First-principles data

1. Ca2AsP5 (Cm): DFT (LDA) (remark: doubtful: it includes the strain energy of another functional's geometry) E_mix (ref. CaAs₃ and CaP₃, both C2/m) 22.48 meV/atom